Simulation summary

Q: What does MACE-MPA-0 (machine-learned potential) give for tetragonal Ru2PtNiAl4 (space group P4mm)?
A: The polycrystalline shear modulus in the Voigt-Reuss-Hill approximation is 89.52 GPa, the E_Hill is 232.0 GPa, the C11 is 283.7 GPa, the C12 is 139.4 GPa, the C13 is 140.1 GPa and the C33 is 300.7 GPa.

Task: estimate the WC result for monoclinic Sr6TeS4Se (space group C2/m) (at 2 GPa).
Answer: theoretical lowest direct bandgap 2.280 eV

Q: What does GGA-PBEsol give for tetragonal HfTi2Zn3 (space group P4/mmm)?
A: The C44 is 98.83 GPa and the Poisson's ratio (Hill) is 0.320.

Task: estimate the HSE06 hybrid DFT result for TaPt2S3Se3 (space group Cm) (remark: doubtful: it includes the strain energy of another functional's geometry).
Answer: formation enthalpy -0.6 eV/atom

Q: What does GGA-PBEsol give for tetragonal TiPd (space group P4/nmm)?
A: The formation enthalpy is -0.5 eV/atom.

Task: estimate the EAM (force field) result for hexagonal MoCo7 (space group P-6m2).
Answer: C11 168.4 GPa, C12 219.7 GPa, C13 106.8 GPa, C33 324.8 GPa and C44 49.76 GPa

Task: estimate the GGA-PBEsol result for monoclinic Ca4Ir2Ni2AlGa (space group C2).
Answer: D_calc 6.511 g/cc, mean nearest-neighbor separation 2.662 Å, lattice constant a 9.731 Å, b lattice parameter 5.437 Å, lattice parameter c 8.029 Å and conventional unit cell angle β 114.3 degrees

Task: estimate the rVV10 result for monoclinic C6Cl4S4 (space group P21/c) ([001] axis strained uniaxially by +1.2%).
Answer: theoretical band gap Eg 1.0 eV

Task: estimate the HSE06 hybrid DFT result for tetragonal SrAg2Al2 (space group P4/nmm).
Answer: compression modulus 59 GPa

Task: estimate the rVV10 result for triclinic C10H10Cl2ZnN6O2 (space group P-1) (remark: without LO-TO splitting).
Answer: ω_max(Γ) 3446 cm^-1

Task: estimate the GGA-PBEsol result for triclinic Na2HPSe4 (space group P1) (keeping the Cu2HPSe4 lattice).
Answer: theoretical band gap Eg 1.3 eV

Task: estimate the MS-PBEl result for trigonal Hf2NbTe6 (space group P-31c) (remark: doubtful: it includes the strain energy of another functional's geometry).
Answer: total energy with respect to the P-31m configuration with 67% unlike-atom pairs 0.390 meV per atom

Task: estimate the sX-LDA result for rhombohedral Bi2Se2S (space group R3m).
Answer: theoretical band gap Eg 0.7 eV

Q: What does DFT-LDA give for tetragonal Ti2WAl (space group P4/mmm)?
A: The formation enthalpy is -0.3 eV/atom.

Task: estimate the PET-MAD-S 1.6 (machine-learned potential) result for orthorhombic CuAgAl2Te4 (space group Ama2).
Answer: transverse acoustic velocity vT in polycrystalline form 1.774 km/s and θD^el 192.6 K

Task: estimate the mBEEF result for tetragonal Mn8FeCoZn2 (space group I4/mmm) (remark: not the ground state; doubtful).
Answer: net magnetization 1.9 μ_B/atom

Q: What does TASK give for monoclinic Si2H7NS (space group Cc) (under biaxial strain of +1.5% in the (001) plane)?
A: The average electron effective mass is 0.89 m₀.

Task: estimate the optB86b-vdW result for orthorhombic Ni6In2SnSb (space group Pmm2).
Answer: theoretical band gap Eg 0.0 eV

Task: estimate the PET-OMat-S (machine-learned potential) result for tetragonal Fe8Ag (space group I4/mmm).
Answer: C44 85.30 GPa, Poisson's ratio (Hill) 0.332, polycrystalline longitudinal sound velocity 5.033 km/s, transverse acoustic velocity vT in polycrystalline form 2.526 km/s and θD^el 364.8 K

Task: estimate the mBEEF result for orthorhombic Ca2TaO3 (space group Immm) (at 8 GPa).
Answer: volume 12 Å3/atom

Q: What does mBEEF give for Mo3IrPtAl3 (space group P3) (P3 order with 58% unlike pairs) (remark: doubtful: it includes the strain energy of another functional's geometry)?
A: The relative energy E_rel (reference: R3 ordering) is -4.398 meV per atom.

Q: What does GGA-PBEsol give for rhombohedral SrLa2PbO6 (space group R-3)?
A: The θD^el is 326.3 K.

Q: What does r2SCAN meta-GGA give for cubic CuNb (space group Pm-3m) (remark: without LO-TO splitting)?
A: The ω_max(Γ) is 160 cm^-1.

Task: estimate the r²SCAN+rVV10 result for rhombohedral SnNS3 (space group R-3).
Answer: density of states within about 0.2 eV of the Fermi energy 0.223 states/eV per atom